{"compound": "BaAu2GeSe4", "space_group": "P-421c, tetragonal", "method": "r²SCAN+rVV10", "ρ [g/cm^3]": 7.05, "formation energy ΔE_cp relative to the most competing phases [meV per atom]": 13, "E_coh [eV per atom]": 3.86}